The reaction Hf(NEtMe)4 → Hf(NEtMe)3* + NEtMe* (Hf(NEtMe)4 = tetrakis(ethylmethylamido)hafnium) at a full inhibitor layer of butanethiol (bound by BuSH → C4H9S* + ½ H2; 5.7 per nm²) on bare Ru(0001) slab (supercell area 1.57 nm², p_gas = 10 Pa) was studied in transition-state theory on optB88-vdW//r2SCAN+rVV10 (remark: not checked against measurements; a surface atom is drawn up, over an unknown barrier; from a constrained structure, not a true saddle; the top may be a constrained point on the way into the layer; with estimated vibrations), where its lg(k/s⁻¹) for the reaction starting from the adsorbed state, 250 °C equals -60.3.
Within transition-state theory on optB88-vdW//r2SCAN+rVV10, the reaction MoF6 → MoF6* (between the inhibitors) at a full inhibitor layer of aniline (bound by aniline → C6H6N* + ½ H2; 4.5 per nm²) on clean TiN(100) (supercell area 1.78 nm², p_gas = 10 Pa) (remark: not checked against measurements; from a constrained structure, not a true saddle; the adsorbed precursor is ionized, so this holds only at about one per cell; the top may be a constrained point on the way into the layer; with estimated vibrations) is found to have a lg(k/s⁻¹) for the reaction starting from the adsorbed state, 400 °C of 0.5.
The reaction [C2H2N3]* + Hf(NMe2)4 → NMe2* + [C2H2N3]Hf(NMe2)3 (Hf(NMe2)4 = tetrakis(dimethylamido)hafnium) at a full inhibitor layer of 1,2,4-triazole (bound by triazole + NH2* → C2H2N3* + NH3; 3.4 per nm²) on amorphous Si₃N₄ with 4.3 NH₂ and 4.3 NH per 100 Å² of surface (supercell area 1.16 nm², p_gas = 10 Pa) was studied in transition-state theory on ωB97M-V//r2SCAN+rVV10 (remark: not checked against measurements; its edge-sharing tetrahedra may be unusually reactive; one patch of a glass that a learned potential made; the slab has a lower form; with estimated vibrations), where its lg(k/s⁻¹) for the reaction starting from the adsorbed state, 250 °C equals -2.2.
The reaction Ru(tmm)(CO)3 → Ru(tmm)(CO)2* + CO (Ru(tmm)(CO)3 = tricarbonyl(trimethylenemethane)ruthenium) at a full inhibitor layer of (dimethylamino)trimethylsilane (bound by SiMe3(NMe2) + H* → SiC3H9* + C2H7N; 3.4 per nm²), less one molecule per cell, on amorphous TiO₂ with 4.1 OH per 100 Å² of surface (supercell area 1.46 nm², p_gas = 10 Pa) was studied in transition-state theory on optB88-vdW//r2SCAN+rVV10 (remark: not checked against measurements; one patch of a glass that a learned potential made; with estimated vibrations), where its lg(k/s⁻¹) for the reaction starting from the adsorbed state, 250 °C equals -2.6.
Within transition-state theory on HSE06-D3(BJ)//r2SCAN+rVV10, the reaction O-H* + HfI4 → O-HfI3* + HI at a full inhibitor layer of butylphosphonic acid (bound by BuPO3H2 + OH* → PC4H10O3* + H2O; 3.4 per nm²), less one molecule per cell, on amorphous SiO₂ with 4.1 OH per 100 Å² of surface (supercell area 1.45 nm², p_gas = 10 Pa) (remark: not checked against measurements; an unconfirmed saddle; one patch of a glass that a learned potential made; the slab has a lower form; with estimated vibrations) is found to have a lg(k/s⁻¹) for the reaction starting from the adsorbed state, 250 °C of -0.6.
Within transition-state theory on HSE06-D3(BJ)//r2SCAN+rVV10, the reaction Hf(NMe2)4 → HfC8H24N4(H)* (in which the surface's O-H bond parts, with what it took from the surface in brackets; Hf(NMe2)4 = tetrakis(dimethylamido)hafnium) at a full inhibitor layer of ethanol (bound by EtOH + OH* → C2H5O* + H2O; 5.9 per nm²), less one molecule per cell, on amorphous HfO₂ with 6.7 OH per 100 Å² of surface (supercell area 1.19 nm², p_gas = 10 Pa) (remark: not checked against measurements; one patch of a glass that a learned potential made; with estimated vibrations) is found to have a lg(k/s⁻¹) for the reaction starting from the adsorbed state, 250 °C of 2.7.
The reaction O-[C3H9Si]* + MoO2Cl2 → O-MoOCl2(O[C3H9Si])* at a full inhibitor layer of hexamethyldisilazane (bound by SiMe3(NHSiMe3) + H* → SiC3H9* + SiC3H11N; 2.7 per nm²) on amorphous Al₂O₃ with 7.2 OH per 100 Å² of surface (supercell area 1.11 nm², p_gas = 10 Pa) was studied in transition-state theory on rev-vdW-DF2//r2SCAN+rVV10 (remark: not checked against measurements; one patch of a glass that a learned potential made; the slab has a lower form; with estimated vibrations), where its lg(k/s⁻¹) for the reaction starting from the adsorbed state, 400 °C equals 3.0.
Within transition-state theory on rev-vdW-DF2//r2SCAN+rVV10, the reaction HBpin → C6H12BO2* + H* (by C-H scission; HBpin = pinacolborane) on bare Mo(110) slab (supercell area 1.12 nm², p_gas = 10 Pa) (remark: this method missed its lab check on sticking probabilities; with estimated vibrations) is found to have a lg(k/s⁻¹) for the reaction starting from the adsorbed state, 250 °C of 7.8.
The reaction MoF6 → MoF5* + F* (with one of the surface's O pulled off it and onto the Mo in the product's settled form) on amorphous Ta2O5 with 4.7 OH per nm² (1.27 nm² cell, gas at 10 Pa) was studied in transition-state theory on optB88-vdW//r2SCAN+rVV10 (remark: r2SCAN+rVV10 missed its lab check on sticking probabilities; includes a surface proton's move; one patch of a glass that a learned potential made; the slab has a lower form; with estimated vibrations), where its lg(k/s⁻¹) for the reaction starting from the adsorbed state, 250 °C equals 7.6.
Within transition-state theory on optB88-vdW//r2SCAN+rVV10, the reaction ethanedithiol → C2H5S2* + H* (by S-H scission; ethanedithiol = 1,2-ethanedithiol) on bare W(110) slab (supercell area 1.13 nm², p_gas = 10 Pa) (remark: r2SCAN+rVV10 missed its lab check on sticking probabilities; with estimated vibrations) is found to have a lg(k/s⁻¹) for the reaction starting from the adsorbed state, 250 °C of 10.8.
Within transition-state theory on rev-vdW-DF2//r2SCAN+rVV10, the reaction Si-H* + Hf(NMe2)4 → Si-Hf(NMe2)3* + HNMe2 (Hf(NMe2)4 = tetrakis(dimethylamido)hafnium) at a full inhibitor layer of butylphosphonic acid (bound by BuPO3H2 + H* → PC4H10O3* + H2; 5.1 per nm²), less one molecule per cell, on Si(100)-(2×1), with one H on each dimer atom (1.18 nm² cell, gas at 10 Pa) (remark: not checked against measurements; a structure isn't fully relaxed; a surface atom is drawn up, over an unknown barrier; from a constrained structure, not a true saddle; its electronic state is in doubt; other bonds change too; with estimated vibrations) is found to have a lg(k/s⁻¹) for the reaction starting from the adsorbed state, 250 °C of -56.3.